DFT results

compound & system & method & remark & one third of the trace of the 14N hyperfine tensor A, atom with the most spin, charge state 0 [MHz] \\
\hline
O vacancy with added N near the amorphous SiO2/amorphous InGaZnO4 interface & 0.8 Å into the amorphous InGaZnO4 from interface 1 & HSE06 & one site in one model; this method missed its lab check & 31.8 \\